Computed values

| formula | space group | case | functional | remark | isotropic ¹⁴N hfcc [MHz] | b(¹⁴N) in A∥ = a + 2b [MHz] |
|---|---|---|---|---|---|---|
| β-Si3N4 | P63/m | Ge on Si's site, charge -1, spin 1/2, about Cs symmetry, nucleus: N with 3 Si at 1.74 Å, 3.0 Å from the atom with the most spin | r²SCAN on HSE06 geometries | this charge is never the stable one; in a test radical the isotropic part was over 25% off the all-electron value | 5.05 | 0.92 |